DFT results

## Mn$_{7}$O$_{12}$ (P-1)
r2SCAN+U results
net magnetic moment: 0.00 μB per atom